When NiRuPt2 [I4/mmm] is calculated with DFT-r2SCAN, the V/N is 14 Å3/atom.
We ran DFT-r2SCAN on TaZr8 [No. 139] and found that its V/N is 23 Å3/atom.